DFT results

crystal	symmetry	system	theory	paramagnet's gap by DMFT [eV]	mass enhancement by DMFT	electronic heat capacity coefficient γ by DMFT, per formula unit [mJ/(mol K²)]	paramagnet's largest lasting local moment along one axis by DMFT [μB]	largest instantaneous local moment along one axis by DMFT [μB]
Ti$_{5}$Fe$_{3}$ intermetallic	No. 71	double counting: fixed, bands: pbesol, kelvin: 600	PBEsol+DMFT at 600 K with a fixed double counting, paramagnetic	0.0	1.24	16.9	0.18	1.70